Calculations on SrVO₅P (space group C2/c) with r²SCAN+U yield a mean spins with what they induce (V) of 2 μB. Calculations on RhMnGeO₆ (space group P4₂nm) with r²SCAN+U yield a mean spins with what they induce (Mn) of 3 μB and a mean spins with what they induce (Rh) of 1 μB. With DFT-r2SCAN, we obtain for PtV₃C (space group Pm3̄m) a mean spins with what they induce (V) of 0.87 μB. Calculations on ScVO2Br2 (space group Pmm2) with r²SCAN+U+rVV10 yield a mean spins with what they induce (V) of 2 μB. With DFT-r2SCAN, we obtain for Dy2Tc2O7 (space group Fd-3m) a mean spins with what they induce (Tc) of 2.83 μB. Calculations on Ni₂Mg₂Ca₃As₄ (space group P3̄m1) with DFT-r2SCAN yield a mean spins with what they induce (Ni) of 0.34 μB. With DFT-r2SCAN, we obtain for Ba3ZnFe2O9 (space group P-3m1) a mean spins with what they induce (Fe) of 3.14 μB. With r²SCAN+U+rVV10, we obtain for Co₂AgRbCl₆ (space group C2/c) a mean spins with what they induce (Co) of 3 μB. With DFT-r2SCAN, we obtain for InNbRh₂ (space group Fm3̄m) a mean spins with what they induce (Rh) of 0.56 μB. With DFT-r2SCAN, we obtain for VBa₂Se₄ (space group P2₁/m) a mean spins with what they induce (V) of 1 μB. With DFT-r2SCAN, we obtain for CuBi₂O₄ (space group I4cm) a mean spins with what they induce (Cu) of 0.89 μB. Calculations on IrSrO₄ (space group Cmc2₁) with DFT-r2SCAN yield a mean spins with what they induce (Ir) of 2.59 μB. With r²SCAN+U+rVV10, we obtain for ScMnCsCl₆ (space group P312) a mean spins with what they induce (Mn) of 5 μB. With r²SCAN+U+rVV10, we obtain for MnH₂I₂ (space group C2/m) a mean spins with what they induce (Mn) of 5 μB. Calculations on RuW₂B₂ (space group Immm) with DFT-r2SCAN yield a mean spins with what they induce (Ru) of 0.31 μB. With r²SCAN+U, we obtain for TiCr₃Na₃O₈ (space group R3̄m) a mean spins with what they induce (Cr) of 3 μB. Calculations on MnBaF₄ (space group I4₁/amd) with r²SCAN+U yield a mean spins with what they induce (Mn) of 5 μB. With r²SCAN+U+rVV10, we obtain for MoN₂F₅ (space group Immm) a mean spins with what they induce (Mo) of 1 μB. Calculations on TiCr₂O₄ (space group I4₁/amd) with DFT-r2SCAN yield a mean spins with what they induce (Cr) of 3.87 μB. Calculations on Ti2ZnIn2 (space group Cmmm) with DFT-r2SCAN yield a mean spins with what they induce (Ti) of 0.99 μB. Calculations on CsGdMo2O8 (space group P2/c) with DFT-r2SCAN yield a mean spins with what they induce (Gd) of 7 μB. With DFT-r2SCAN, we obtain for Ti₃Sc (space group P6₃/mmc) a mean spins with what they induce (Ti) of 0.15 μB. With r²SCAN+U, we obtain for K₂Co(HPO₃)₂·2H₂O (space group C2/m) a mean spins with what they induce (Co) of 3 μB. With DFT-r2SCAN, we obtain for RuNiNa₄O₆ (space group C2) a mean spins with what they induce (Ni) of 1.08 μB and a mean spins with what they induce (Ru) of 2.84 μB.